DFT results

When BaCaNb2O6 (space group P4/mmm) is calculated with DFT (PBE), the minimum optical phonon frequency ω_min at the Γ point (imaginary modes negative) is -87.05 cm⁻¹.
We ran DFT (PBE) on RbAu3O2 (space group P-3m1) and found that its directional harmonic mean hole mass ⟨1/m_h*⟩⁻¹ is 0.637 m0, its elastic constant C11 is 20.76 GPa, its elastic constant C12 is 12.55 GPa, its elastic constant C13 is 4.61 GPa and its elastic constant C33 is 9.38 GPa.
When epsilon-Cu3Sn (space group Pmmn, no. 59) (-2% uniaxial strain along [001]) is calculated with DFT (PBEsol), the distance from tin to the furthest atom in its first coordination sphere is 2.750 Å and the average transverse strain is 0.732 %.
We ran DFT (PBEsol) on NaNbSe2 (space group P63/mmc) and found that its average electron effective mass is 0.49 m0.
When rhombohedral Ba4PdO6 (space group R-3c, no. 167) is calculated with DFT (PBE) (remark: doubtful), the static dielectric constant κ is 21.7.
When orthorhombic Sn3GeO8 (space group Cmmm, no. 65) (-1% uniaxial strain along [010]) is calculated with HSE06@PBE, the calculated lowest direct bandgap is 2.736 eV.
We ran SCC-DFTB (tight binding) on 4H-silver (started as P63/mmc) and found that its DOS within ~0.2 eV of E_F is 0.339 states/eV per atom, its average Fermi velocity is 11.52 10⁵ m/s, its Voigt–Reuss–Hill shear modulus is 13.02 GPa, its Hill-averaged Young's modulus is 37.53 GPa, its ΔE vs. FCC is 1.75 meV/atom and its VRH Poisson's ratio is 0.441. As measured, Ag (Fm-3m) has a shear modulus of 29 GPa (polycrystal, cast block, average over directions, torsion). As measured, Ag (fcc, Fm-3m) has a Young's modulus of 75.8 GPa and a Poisson's ratio of 0.37 (298 K).
When GeBi2Se2Te2 (space group Imm2) is calculated with DFT (PBE), the crystallographic density D_x is 6.586 g/cm3, the average nearest-neighbor distance is 2.777 Å, the unit-cell parameter a is 5.935 Å, the lattice constant b is 6.198 Å, the length of lattice vector c is 12.39 Å and the mean bond length between the Bi site and its 6 nearest neighbours is 3.084 Å.